Calculated properties

Compound  Case  Theory  Remark  Result
dissociation of SiHOC(CH₃)(CHC(CH₃)(O))* into SiOC(CH₃)(CHC(CH₃)(O))* and H* on Si-terminated PtSi(011) (lattice parameters b < a < c)  -  rev-vdW-DF2  this method missed its lab check  intrinsic activation energy of the surface step, from the adsorbed reactant 0.56 eV
H-transfer step from adsorbed CH₂CHC to the Ni(111) surface, CH₂CHC* → CHCHC* + H*  -  RPBE//rev-vdW-DF2  -  intrinsic activation energy of the surface step, from the adsorbed reactant 0.69 eV
H-transfer step from adsorbed WH₂ to the W(110) surface, WH₂* → WH* + H*  -  optB88-vdW//rev-vdW-DF2  the same calculation in rev-vdW-DF2 missed its lab check  intrinsic activation energy of the surface step, from the adsorbed reactant 0.59 eV
MoOI(ads) → MoO(ads) + I(ads) on Si-terminated Mo₃Si(110)  -  rev-vdW-DF2  this method missed its lab check  intrinsic activation energy of the surface step, from the adsorbed reactant 0.59 eV
decomposition of the HI adsorbate to H and I adatoms on mixed Co/Si-terminated CoSi(100)  -  RPBE//rev-vdW-DF2  the saddle is mainly another motion than the bond's breaking  intrinsic activation energy of the surface step, from the adsorbed reactant 0.10 eV; apparent activation barrier, referenced to the gas-phase reactant -0.15 eV
reaction cyclo[C(CH2CH3)(SiH2)CHCHCHCH]* → cyclo[C(CH2CH3)(SiH)CHCHCHCH]* + H* on Ni/Si-terminated NiSi(010) (axes b < a < c)  -  optB88-vdW//rev-vdW-DF2  the same calculation in rev-vdW-DF2 missed its lab check  intrinsic activation energy of the surface step, from the adsorbed reactant 0.30 eV
bond scission in SiI₄* yielding SiI₃* + I* on Si-terminated TiSi(210) (axes chosen so that b < c < a)  -  r2SCAN+rVV10//rev-vdW-DF2  the same calculation in rev-vdW-DF2 missed its lab check; an adsorbate has partly split; it probably has a faster way to split  intrinsic activation energy of the surface step, from the adsorbed reactant 0.08 eV
HCOOH* dissociation into HCO* and OH* on Br-precovered Mo(110) (5.3 Br/nm²)  lateral cell area: 1.12 nm²  optB88-vdW//rev-vdW-DF2  the same calculation in rev-vdW-DF2 missed its lab check on clean surfaces' barriers; the layer rearranges into a higher form than its reference, and a lower one may exist  intrinsic activation energy of the surface step, from the adsorbed reactant 0.26 eV; reverse barrier referenced to the products adsorbed separately 1.64 eV; transition-state energy relative to that on the clean surface, both referenced to the gas phase 0.72 eV
reaction Ni(iPr-amd)2* → Ni(CH3CH(CH2)NC(CH3)NCH(CH3)CH3)(iPr-amd)* + H* on Al/Ni-terminated NiAl(110) precovered with 21.9 Ni per nm²  1.64 nm² cell, iPr-amd: N,N'-diisopropylacetamidinate  rev-vdW-DF2  this method missed its lab check on clean surfaces' barriers; the barrier may be far too high, as the path may not begin at the reactant's lowest pose  intrinsic activation energy of the surface step, from the adsorbed reactant 0.85 eV; apparent activation barrier, referenced to the gas-phase reactant -2.82 eV
B2* dissociation into 2 B* on the Al/Ir-terminated IrAl(110) surface  -  r2SCAN+rVV10//rev-vdW-DF2  the same calculation in rev-vdW-DF2 missed its lab check  intrinsic activation energy of the surface step, from the adsorbed reactant 1.25 eV
Al(CH₂CHCH₂)–N(CH₃)₂ bond cleavage in adsorbed Al(CH₂CHCH₂)(N(CH₃)₂), leaving Al(CH₂CHCH₂)* and N(CH₃)₂*, on the Al/Rh-terminated (110) surface of RhAl  -  r2SCAN+rVV10//rev-vdW-DF2  the same calculation in rev-vdW-DF2 missed its lab check  intrinsic activation energy of the surface step, from the adsorbed reactant 0.90 eV
Rh(CH₂CHCH₂)(CO)₂* fragmentation step giving Rh(CH₂CHCH₂)(CO)* + CO* on an Rh(111) slab  -  rev-vdW-DF2  this method missed its lab check  intrinsic activation energy of the surface step, from the adsorbed reactant 0.25 eV; apparent activation barrier, referenced to the gas-phase reactant -3.01 eV